Simulation summary

According to r²SCAN+rVV10 with HSE06 band edges, Pm-3m LaSn3 (111) on P-3m1 Ag2BaS2 (0001) (remark: this method failed a lab check: a barrier's change between two metals on one substrate) has an n-type Schottky barrier height of 0.47 eV and a p-type Schottky barrier height of 1.52 eV. According to r²SCAN+rVV10 with HSE06 band edges, P4/mbm Mo3B2(100) on R-3m BaNiF6(11-20) (remark: this method failed a lab check: a barrier's change between two metals on one substrate) has an n-type Schottky barrier height of 0.48 eV and a p-type Schottky barrier height of 3.50 eV. At the r²SCAN+rVV10 with HSE06 band edges level, P21/m Pt6Si5 (001) on Pnma MoO3 (100) (remark: this method failed a lab check: a barrier's change between two metals on one substrate) shows an n-type Schottky barrier height of 0.23 eV and a p-type Schottky barrier height of 2.97 eV. At the r²SCAN+rVV10 with HSE06 band edges level, Sn(100) on Li3PO4(110) (lithiophosphate structure) shows an n-type Schottky barrier height of 4.75 eV. According to r²SCAN with HSE06 band edges, a film of Re on GaP (100) (remark: this method failed a lab check: a barrier's change between two contacts on one III–V crystal; this method failed a lab check: a barrier's change between two nitrides or other such compounds on Si or Ge) has an n-type Schottky barrier height of 1.12 eV and a p-type Schottky barrier height of 1.11 eV. According to r²SCAN+rVV10 with HSE06 band edges, Ir(001) on Bi2O3(−101) (bismite structure) has an n-type Schottky barrier height of 1.80 eV. At the hybrid DFT (HSE06) level, N in place of Si at the interface of NiSi2(111) on Si(111), type B (1.95×10¹⁴ per cm²) (remark: another sort of site lies lower; an idealized interface; the same calculation in r2SCAN failed its lab check) shows an electron barrier height of 0.79 eV and a ΦBp of 0.36 eV. At the r²SCAN with HSE06 band edges level, a film of Pd5B2 on GaAs (100) (remark: this method failed its lab check) shows an n-type Schottky barrier height of 0.71 eV and a p-type Schottky barrier height of 0.51 eV. According to r²SCAN with HSE06 band edges, Ru on In2AsP(001) (remark: this method failed a lab check: a barrier's change between two contacts on one III–V crystal; this method failed a lab check: a barrier's change between two nitrides or other such compounds on Si or Ge) has an n-type Schottky barrier height of 0.01 eV and a p-type Schottky barrier height of 0.74 eV. At the r²SCAN with HSE06 band edges level, ScNi on Si(001) (remark: this method failed its lab check) shows an n-type Schottky barrier height of 0.29 eV and a p-type Schottky barrier height of 0.83 eV. According to r²SCAN with HSE06 band edges, a film of VAu2 on GaN (0001) (remark: this method failed its lab check) has an n-type Schottky barrier height of 0.21 eV and a p-type Schottky barrier height of 2.94 eV. According to r²SCAN+rVV10 with HSE06 band edges, P21212 Pd7Se4 (110) on R-3m SrCN2 (01-12) (remark: this method failed a lab check: a barrier's change between two metals on one substrate) has an n-type Schottky barrier height of 2.58 eV and a p-type Schottky barrier height of 1.82 eV. According to r²SCAN+rVV10 with HSE06 band edges, P63/mmc AuSn(10-10) on F-43m CdS(110) (remark: this method failed a lab check: a barrier's change between two metals on one substrate) has an n-type Schottky barrier height of 0.41 eV and a p-type Schottky barrier height of 1.70 eV. At the r²SCAN with HSE06 band edges level, a film of Pt3Pb on ZnO (10-10) (remark: this method failed its lab check) shows an n-type Schottky barrier height of 0.19 eV and a p-type Schottky barrier height of 2.31 eV. According to r²SCAN with hybrid band edges, a-Sc0.6B0.4O1.5/GaN (remark: a learned potential made the glass; this method failed a lab check: barrier for electrons) has a conduction band discontinuity (Sc0.6B0.4O1.5 relative to GaN) of 2.867 eV. At the r²SCAN with HSE06 band edges level, a film of PdGe on AlGaN2 (0001) (remark: this method failed its lab check) shows an n-type Schottky barrier height of 2.01 eV and a p-type Schottky barrier height of 2.18 eV. According to r²SCAN+rVV10 with HSE06 band edges, I4/m Ta4N5(001) on P63/mmc MnTe(11-20) (remark: this method failed a lab check: a barrier's change between two metals on one substrate) has an n-type Schottky barrier height of 0.60 eV and a p-type Schottky barrier height of 0.46 eV. According to r²SCAN with HSE06 band edges, a film of Nb on CdZnTe2 (110) (remark: this method failed a lab check: a barrier's change between two contacts on one III–V crystal; this method failed a lab check: a barrier's change between two nitrides or other such compounds on Si or Ge) has an n-type Schottky barrier height of 0.45 eV and a p-type Schottky barrier height of 1.03 eV. At the r²SCAN with HSE06 band edges level, a film of NbCr2 on Ga2AsP (110) (remark: this method failed its lab check) shows an n-type Schottky barrier height of 0.68 eV and a p-type Schottky barrier height of 1.13 eV. According to r²SCAN+rVV10 with HSE06 band edges, GaN (10−10) covered by Ir (111) has an n-type Schottky barrier height of 1.66 eV. Experiment gives Ir on GaN a Schottky barrier for electrons of 1.12 eV. According to r²SCAN with hybrid band edges, a-Zr0.6Lu0.4O1.54N0.17/4H-SiC (remark: a learned potential made the glass; this method failed a lab check: barrier for electrons) has a conduction band discontinuity (Zr0.6Lu0.4O1.54N0.17 relative to 4H-SiC) of 0.219 eV. At the r²SCAN with HSE06 band edges level, a film of RuGa on 6H-SiC (000-1) (remark: this method failed its lab check) shows an n-type Schottky barrier height of 1.66 eV and a p-type Schottky barrier height of 1.25 eV. According to hybrid DFT (HSE06), B_Si at the Pt2Si(001)/Si(001) interface (at a coverage of 1.69 × 10¹⁴ atoms cm⁻²) (remark: an idealized interface; the same calculation in r2SCAN failed its lab check) has an electron barrier height of 1.00 eV and a ΦBp of 0.15 eV. At the r²SCAN with hybrid band edges level, amorphous Si0.6Ta0.4O1.89N0.21 on 4H-SiC (remark: a learned potential made the glass; this method failed a lab check: barrier for electrons) shows a conduction band discontinuity (Si0.6Ta0.4O1.89N0.21 relative to 4H-SiC) of 1.05 eV. At the r²SCAN with HSE06 band edges level, a film of LaIr2 on 6H-SiC (000-1) (remark: this method failed its lab check) shows an n-type Schottky barrier height of 1.06 eV and a p-type Schottky barrier height of 1.85 eV. At the r²SCAN with HSE06 band edges level, PtSi on In2AsP(001) (remark: this method failed a lab check: a barrier's change between two contacts on one III–V crystal; this method failed a lab check: a barrier's change between two nitrides or other such compounds on Si or Ge) shows an n-type Schottky barrier height of 0.06 eV and a p-type Schottky barrier height of 0.69 eV. At the r²SCAN+rVV10 with HSE06 band edges level, Cmcm ZrSi2 (010) on F-43m ErAuSn (110) (remark: this method failed a lab check: a barrier's change between two metals on one substrate; 4f levels left out) shows an n-type Schottky barrier height of 0.05 eV and a p-type Schottky barrier height of -0.02 eV. According to r²SCAN+rVV10 with HSE06 band edges, I4/mcm V5Si3 (100) on P4/nmm BaZrN2 (001) (remark: this method failed a lab check: a barrier's change between two metals on one substrate) has an n-type Schottky barrier height of 0.13 eV and a p-type Schottky barrier height of 1.86 eV. According to r²SCAN+rVV10 with HSE06 band edges, Ni(111) on NaCl(001) (rock salt structure) has an n-type Schottky barrier height of 2.73 eV. According to r²SCAN with HSE06 band edges, a film of VSi2 on Si (111), with B segregated at the interface (remark: this method failed its lab check) has an n-type Schottky barrier height of 0.62 eV and a p-type Schottky barrier height of 0.50 eV. At the r²SCAN with HSE06 band edges level, a film of ScSn2 on AlGaSb2 (001) (remark: this method failed its lab check) shows an n-type Schottky barrier height of 0.00 eV and a p-type Schottky barrier height of 0.85 eV. At the r²SCAN+rVV10 with HSE06 band edges level, brookite-structured TiO2 (001) covered by Bi (0001) shows an n-type Schottky barrier height of 0.57 eV.